Calculated properties

r2SCAN run on Cd1 Pb3 Te4(11-20) surface (R-3m), 4.5 Å film finished: surface energy = 0.2 J/m^2
mBEEF run on Mg1 Pd5 Te1 (P4/mmm), neutral V_Te center, 28-atom cell, from the pure elements (remark: doubtful: it includes the strain energy of another functional's geometry) finished: formation energy = 3.9 eV
PBEsol run on Au2 Ba1 S4 Sn1 (C222_1) finished: computed widest gap in the density of states around E_F = 0.603 eV, computed occupied-unoccupied gap = 0.603 eV
HSE06 run on RbGeFBr2 (P21/m), Bi substituting for Ge, 1 in 6 finished: ΔE_sub = 1.3 eV